CH4 adsorbed on Al-terminated Al3Ta(110) precovered with 8.6 CH3 per nm², 1.4 nm² cell by optB88-vdW//rev-vdW-DF2 (remark: the same calculation in rev-vdW-DF2 missed its lab check on clean surfaces; the layer has a lower arrangement that the search missed) → adsorption energy (negative values indicate binding) -0.19 eV, weakening of adsorption relative to the clean surface (positive if weaker) -0.02 eV
SiH3N(CH3)2* dissociation into N(CH3)2* + SiH3* on the silicon-terminated (210) surface of HfSi (b < c < a setting) by r²SCAN+rVV10//rev-vdW-DF2 (remark: the same calculation in rev-vdW-DF2 missed its lab check) → activation energy (Ea) relative to the adsorbed reactant state 0.63 eV, transition-state energy relative to the gas-phase reactant -1.27 eV